Computed values

Task: estimate the r²SCAN+rVV10 result for a-S<sub>65</sub>Ge<sub>35</sub> (remark: a learned potential made the glass).
Answer: high-frequency dielectric constant 4.78 and static relative permittivity 7.24

Q: What does r²SCAN+rVV10 give for amorphous Si72Ba28 oxide (remark: a learned potential made the glass)?
A: The high-frequency dielectric constant is 2.57 and the static relative permittivity is 8.07.